Calculated properties

compound; symmetry; theory; cell volume per atom [Å³/atom]
CrFe2AuN; P4/mmm, No. 123; PET-OMat-S (machine-learned potential); 11.7
Sc2Pt8P; P4/mmm; SevenNet-l3i5 (machine-learned potential); 16.0